First-principles data

DFT (PBEsol) predicts that the band of the Si-B stretch of BH2 bonded to Ge and Si (mixed with the skeletal bend at Ge bonded to B and two Si; motion of the slab's own bonds; one mode per cell) at the reacting site after the step BH3(g) → BH2* + H* (at the two atoms of one dimer (bare Si and bare Ge)) on otherwise H-covered Si(001)-2×1 (2.4 nm² cell) (remark: not checked against measurements; the product may have lower forms; rough, from few k-points) has an IR band intensity per simulation cell (sum over both field directions parallel to the surface) of 3.5 km/mol. DFT (PBEsol) gives the band of the Si-O stretch of OH bonded to Si (mixed with the bend of OH bonded to Si; the higher in wavenumber of 2 such; one mode per cell) at the reacting site after the step O-H* + SiMe3Cl → O-SiMe3* + HCl on a-SiO2 surface at a coverage of 4.1 OH/nm² (1.5 nm² cell) (remark: not checked against measurements; one small patch, and a learned potential made the glass; the product may have lower forms; rough, from few k-points) an IR band intensity per simulation cell (sum over both field directions parallel to the surface) of 58 km/mol.